Simulation summary

Q: What does r²SCAN give for InSn<sub>3</sub> [Fm-3m] (remark: doubtful: the cell and its end members may not have kept one structure)?
A: The alloy formation energy referenced to the Im-3m phases of indium and tin is 12.43 meV per atom.

Q: What does PBE+D3 give for In<sub>3</sub>Sn [Fm-3m] (remark: doubtful: the cell and its end members may not have kept one structure)?
A: The alloy formation energy referenced to the Im-3m phases of indium and tin is -36.01 meV per atom.